First-principles data

## Si dangling bond (backed by two Si and one O) with B in place of the Si near the interface of SiO2 on Si0.75Ge0.25(001) strained to Si, d_int = 0.8 Å (in Si0.75Ge0.25, from interface #2)
r2SCAN meta-GGA results
remark: one site in one model; not checked against measurements
passivation reaction energy (negative if exothermic) exchanging atoms with α-rhombohedral B and Si (Fermi level at mid-gap of Si0.75Ge0.25): -0.44 eV